| Formula | Case | Theory | Length of the new Ge-I bond in the product [Å] |
|---|---|---|---|
| germanium (100)-(2×1) with a single hydrogen on each dimer atom | etch step (*Ge)2GeI2 + I(g) → (*Ge)GeI3 + *Ge• (I• breaking the Ge-Ge back bond; once the site has reacted with 1 HI), 1.28 nm^2 surface supercell | r²SCAN+rVV10 | 2.58 |